Compound  Space group  Functional  Remark  Calculated bandgap [eV]
Nd6IrBr10  P-1  r2SCAN+rVV10  4f levels left out  0.09
ordered CoAs0.5P0.5  P21/m  hybrid DFT (HSE06)  -  0.00
HfTi2Ni2Pd2As4  Pm  hybrid DFT (HSE06)  -  0.00
double perovskite Ba2DyOsO6  -  DFT (r2SCAN)  4f levels left out  0.71
Fr3VCl6·4H2O  Immm  hybrid DFT (HSE06)  -  3.51
Mg2Hg2OF6  Fd-3m  hybrid DFT (HSE06)  -  2.87
elpasolite Rb2NaAlF6  Fm-3m  hybrid DFT (HSE06)  -  9.46
BaAgScSe3  P21/m  hybrid DFT (HSE06)  -  1.41
CaNi(CO3)2  R-3  GW (G0W0 from r2SCAN)  -  5.85
Ni13Pt2  P-1  DFT (r2SCAN)  -  0.00
KAu3Te2  P-3m1  hybrid DFT (HSE06)  -  1.26
K2TaF8  P-1  hybrid DFT (HSE06)  -  4.38
MnC12N4H8Se2Cl2  P-1  hybrid DFT (HSE06)  -  2.71
InICl2  P-1  hybrid DFT (HSE06)  -  3.56
EuAmV2O8  I-4m2  hybrid DFT (HSE06)  -  1.65
K2InVF6  P-1  r2SCAN+U  -  1.76